DFT results

compound & case & theory & distance from the Mn atom to its nearest neighbour, Si (charge 0) [Å] & displacement of the Mn atom from the lattice site (charge 0) [Å] & distance from the Mn atom to its nearest neighbour, Si (charge -1) [Å] & displacement of the Mn atom from the lattice site (charge -1) [Å] & distance from the Mn atom to its nearest neighbour, Si (charge -2) [Å] & displacement of the Mn atom from the lattice site (charge -2) [Å] \\
\hline
zinc-blende Ge$_{0.5}$Si$_{0.5}$ & Mn-on-Ge substitution & DD-RSH-CAM & 2.47 & 0.05 & 2.44 & 0.07 & 2.41 & 0.13 \\